{"compound": "HfVO4", "space_group": "#31", "system": "bismuth substitutional on vanadium, 1/4 substitution", "method": "PBEsol+U", "cell spin magnetic moment [Bohr magnetons]": 2.001, "highest spin moment of any atom [Bohr magnetons]": 1.051}
{"compound": "indium nitride (InN)", "system": "mercury substitutional on indium, 1/18 substitution", "method": "revPBE+D3(BJ)", "remark": "doubtful: the moment doesn't fit the electron count, so bands are partly filled on this k-mesh", "cell spin magnetic moment [Bohr magnetons]": 0.845, "highest spin moment of any atom [Bohr magnetons]": 0.158}
{"compound": "GeSi5N8", "space_group": "Pm", "system": "Ga substituting for Si (site 4 of 5), 10% Ga", "method": "DFT-PBE", "remark": "doubtful: the moment doesn't fit the electron count, so bands are partly filled on this k-mesh", "cell spin magnetic moment [Bohr magnetons]": 0.666, "highest spin moment of any atom [Bohr magnetons]": 0.159}
{"compound": "lithium nitrate (LiNO3)", "space_group": "#167", "system": "cobalt substitutional on lithium, 1/8 substitution", "method": "LAK", "cell spin magnetic moment [Bohr magnetons]": 2, "highest spin moment of any atom [Bohr magnetons]": 2.293}
{"compound": "wurtzite BeO", "space_group": "P63mc", "system": "neutral Be vacancy, 36-atom cell", "method": "DFT (LDA)", "cell spin magnetic moment [Bohr magnetons]": 2, "highest spin moment of any atom [Bohr magnetons]": 0.226}
{"compound": "Cs2SnI6", "space_group": "Fm-3m", "system": "neutral Sn vacancy, 36-atom cell", "method": "vdW-DF-cx", "cell spin magnetic moment [Bohr magnetons]": 3.992, "highest spin moment of any atom [Bohr magnetons]": 0.553}
{"compound": "Al2PCl2Br", "space_group": "#10", "system": "titanium substitutional on aluminum (next to 2 Br, 1 Cl and 1 P), 1/8 substitution", "method": "DFT-PBEsol", "cell spin magnetic moment [Bohr magnetons]": 0.997, "highest spin moment of any atom [Bohr magnetons]": 0.820}
{"compound": "chromium nitride (CrN)", "space_group": "#139", "system": "oxygen substitutional on nitrogen, 1/16 substitution", "method": "DFT-PBE", "cell spin magnetic moment [Bohr magnetons]": 0.003, "highest spin moment of any atom [Bohr magnetons]": 2.084}
{"compound": "ScAl5N6", "space_group": "#146", "system": "neutral nitrogen monovacancy (site 2 of 4), supercell size: 24 atoms", "method": "rev-vdW-DF2", "cell spin magnetic moment [Bohr magnetons]": 0.997, "highest spin moment of any atom [Bohr magnetons]": 0.295}
{"compound": "Zn3In2S6", "space_group": "#156", "system": "aluminum substitutional on zinc (site 3 of 3), 1/9 substitution", "method": "rev-vdW-DF2", "remark": "doubtful", "cell spin magnetic moment [Bohr magnetons]": 0.151, "highest spin moment of any atom [Bohr magnetons]": 0.011}
{"compound": "H2CoO2", "space_group": "#12", "system": "neutral hydrogen monovacancy, supercell size: 30 atoms", "method": "r²SCAN+rVV10", "remark": "doubtful: the moment doesn't fit the electron count, so bands are partly filled on this k-mesh", "cell spin magnetic moment [Bohr magnetons]": 0.671, "highest spin moment of any atom [Bohr magnetons]": 2.979}
{"compound": "Cd4Zn2SSe5", "space_group": "#156", "system": "neutral cadmium monovacancy (site 3 of 4), supercell size: 36 atoms", "method": "DFT-PBEsol", "remark": "doubtful: the moment doesn't fit the electron count, so bands are partly filled on this k-mesh", "cell spin magnetic moment [Bohr magnetons]": 0.634, "highest spin moment of any atom [Bohr magnetons]": 0.060}
{"compound": "CsHgSb", "space_group": "P63/mmc", "system": "Sn substituting for Sb, 12.5% Sn", "method": "DFT-PBEsol", "remark": "doubtful: the moment doesn't fit the electron count, so bands are partly filled on this k-mesh", "cell spin magnetic moment [Bohr magnetons]": 0.683, "highest spin moment of any atom [Bohr magnetons]": 0.163}
{"compound": "Mg2SnSiO6", "space_group": "#146", "system": "boron substitutional on silicon, 1/4 substitution", "method": "DFT-r2SCAN", "cell spin magnetic moment [Bohr magnetons]": 1, "highest spin moment of any atom [Bohr magnetons]": 0.231}
{"compound": "TaNbCo6", "space_group": "P4/mmm", "system": "Cu substituting for Co (next to 8 Co and 4 Ta), 8.33% Cu", "method": "DFT-PBE", "cell spin magnetic moment [Bohr magnetons]": 0.058, "highest spin moment of any atom [Bohr magnetons]": 0.009}
{"compound": "NaLiTa2O6", "space_group": "#146", "system": "neutral tantalum monovacancy (site 1 of 2), supercell size: 40 atoms", "method": "DFT-PBE", "remark": "doubtful: the moment doesn't fit the electron count, so bands are partly filled on this k-mesh", "cell spin magnetic moment [Bohr magnetons]": 4.044, "highest spin moment of any atom [Bohr magnetons]": 0.609}